Calculations on O-site vacancy in 5:1 Ga:Zn amorphous oxide (cation atomic ratio) (EF = EC, 32 sampled sites capable of trapping electrons) with HISS (remark: a learned potential made the glass; not checked against measurements) yield a fraction of sites with thermodynamically stable charge state 0 of 100 %. With HISS, we obtain for an O vacancy in amorphous In-Ga-Zn oxide (In:Ga:Zn = 5:1:3) (22 sampled sites that can trap electrons, Fermi level at the conduction band minimum) (remark: a learned potential made the glass; not checked against measurements) a fraction of sites with thermodynamically stable charge state 0 of 50 % and a fraction of sites with thermodynamically stable charge state +2 of 50 %.